| Compound | Method | Remark | log10 of the high-pressure-limit rate constant (cm³ molecule⁻¹ s⁻¹) at 100 °C | log10 of the high-pressure-limit rate constant (cm³ molecule⁻¹ s⁻¹) at 200 °C | log10 of the high-pressure-limit rate constant (cm³ molecule⁻¹ s⁻¹) at 300 °C | log10 of the high-pressure-limit rate constant (cm³ molecule⁻¹ s⁻¹) at 400 °C |
|---|---|---|---|---|---|---|
| gas-phase reaction InHF₂ + H₂ → InH₂F + HF | transition-state theory with Eckart tunneling on r²SCAN-D4//ωB97X-D3(BJ) | the same calculation in ωB97M-V missed its lab check on rates | -21.2 | -19.2 | -17.8 | -16.9 |
| the gas-phase ligand exchange MoOF4 + SiCl4 → MoOClF3 + SiCl3F | transition-state theory with Eckart tunneling on PW6B95-D3(BJ)//ωB97X-D3(BJ) | not checked against measurements; part of the path wasn't followed, so the barrier may be higher | -24.7 | -22.6 | -21.2 | -20.2 |
| gas-phase reaction Si(OCH₃)₄ + HI → SiI(OCH₃)₃ + CH₃OH | transition-state theory with Eckart tunneling on r²SCAN-D4//ωB97X-D3(BJ) | the same calculation in ωB97M-V missed its lab check on rates | -25.3 | -22.9 | -21.2 | -20.0 |
| abstraction reaction AlH(CH₃)₂ + F → AlH(CH₂)(CH₃) + HF in the gas phase | transition-state theory with Eckart tunneling on ωB97M-V//ωB97X-D3(BJ) | in ωB97M-V at 300 °C it's limited by collisions, so only an upper bound; overstated, as the saddle lies below the reactants; the pair may be trapped as a complex | -9.2 | -9.2 | -9.1 | -9.1 |
| the gas-phase silylation MoO2I2 + SiH2Cl2 → MoO2(SiHCl2)I + HI | transition-state theory with Eckart tunneling on PBE0-D3(BJ)//ωB97X-D3(BJ) | not checked against measurements | -35.0 | -30.7 | -27.9 | -25.9 |
| gas-phase reaction between CuI and SiCl₂ yielding the insertion product Cu(SiCl₂I) | transition-state theory with Eckart tunneling on r²SCAN-D4//ωB97X-D3(BJ) | the same calculation in ωB97M-V missed its lab check on rates; in ωB97M-V at 300 °C it's limited by collisions, so only an upper bound; overstated, as the saddle lies below the reactants; may be far slower at low pressure | -9.6 | -9.5 | -9.5 | -9.4 |
| the gas-phase ligand exchange InCl3 + SiH2I2 → InCl2I + SiH2ClI | transition-state theory with Eckart tunneling on PBE0-D3(BJ)//ωB97X-D3(BJ) | not checked against measurements | -17.3 | -16.8 | -16.5 | -16.2 |
| exchange reaction Si(CH₃)₃(OCH₃)(g) + Al(CH₃)₃(g) → Si(CH₃)₄(g) + Al(CH₃O)(CH₃)₂(g) | transition-state theory with Eckart tunneling on PBE0-D3(BJ)//ωB97X-D3(BJ) | not checked against measurements | -23.4 | -21.9 | -20.9 | -20.1 |
| gas-phase reaction Ta(OH)₂Br₃ + H₂O → Ta(OH)₃Br₂ + HBr | transition-state theory with Eckart tunneling on CCSD(T)//ωB97X-D3(BJ) | the same calculation in ωB97M-V missed its lab check on rates; a lower saddle may exist; its basis overbinds saddles with such heavy atoms, so the barrier is probably too low | -14.0 | -14.1 | -14.1 | -14.1 |
| gas-phase reaction MoO(NH₂)₂Cl₂ + NH₃ → MoO(NH₂)₃Cl + HCl | transition-state theory with Eckart tunneling on PW6B95-D3(BJ)//ωB97X-D3(BJ) | the same calculation in ωB97M-V missed its lab check on rates; a lower saddle may exist | -20.7 | -19.3 | -18.3 | -17.7 |
| gas-phase reaction B(CH₃)₂(OCH₃) + CH₃OH → B(CH₃)(OCH₃)₂ + CH₄ | transition-state theory with Eckart tunneling on PBE0-D3(BJ)//ωB97X-D3(BJ) | the same calculation in ωB97M-V missed its lab check on rates | -29.8 | -26.8 | -24.7 | -23.2 |
| the gas-phase ligand exchange PtH2(MeCp)(CH3) + AlH3 → PtH3(MeCp) + AlH2(CH3) | transition-state theory with Eckart tunneling on PBE0-D3(BJ)//ωB97X-D3(BJ) | not checked against measurements; part of the path wasn't followed, so the barrier may be higher | -16.1 | -15.6 | -15.2 | -14.9 |